Computed values

PBEsol ΔSCF on r²SCAN+rVV10 geometries run on α-cristobalite SiO2(101) with 4.9 Q³ silanols/nm², C atom (in C6H17HfN2O2; bonded to 2 H, N and C; one of 2 alike) of the adsorbed product of the step O-Hf(NEtMe)3* + H2O2 → O-Hf(NEtMe)2(OOH)* + HNEtMe (earlier: Hf(NEtMe)4 binds at O-H and loses NEtMe as HNEtMe), surface concentration Γ = 0.61 nm⁻² (remark: its lab check passed, but had no case like this; the product may have lower forms) finished: C 1s binding energy (referenced to the vacuum level of the adsorbate-free surface, calibrated to one measured line) = 290.62 eV